DFT results

| Compound | Functional | Remark | Result |
|---|---|---|---|
| decomposition of adsorbed CH2OH to adsorbed CH2 and adsorbed OH on the Mo(110) surface | harmonic transition-state theory on optB88-vdW//rev-vdW-DF2 | the same calculation in rev-vdW-DF2 missed its lab check on barriers | log10 kf(200 °C) in s⁻¹ 11.2; log10 kf(300 °C) in s⁻¹ 11.5; log10 kf(400 °C) in s⁻¹ 11.7; log10 of the backward rate constant in site⁻¹ s⁻¹ at 300 °C and unit coverages -4.4 |
| elementary step CH3CHC(O)CHCCHCHCH* + O* → CH3CHC(O)CHCCHCHC* + OH* on Ru(0001) | harmonic transition-state theory on r²SCAN+rVV10//rev-vdW-DF2 | the same calculation in rev-vdW-DF2 missed its lab check on barriers | lg(kf/s⁻¹) at 200 °C, site-normalised, unit coverages -2.3; lg(kf/s⁻¹) at 300 °C, site-normalised, unit coverages 0.4; lg(kf/s⁻¹) at 400 °C, site-normalised, unit coverages 2.4; log10 of the backward rate constant in site⁻¹ s⁻¹ at 300 °C and unit coverages 3.7 |